Computed values

Si4C3Ge (Amm2) / PBEsol / energy of formation 0.18 eV/atom
Y2PCl3 (P4/mmm), +1.5% isotropic strain within the (100) plane / MACE-MPA-0 (machine-learned potential) / volume 28.5 Å³/atom
ordered Hf0.5Zr0.5Si0.5Ge0.5 (Pm), -1% isotropic strain within the (001) plane / r2SCAN / volume 17.6 Å³/atom
RuIr2Co2 (I4/mmm) / MACE-MPA-0 (machine-learned potential) / energy of formation 0.03 eV/atom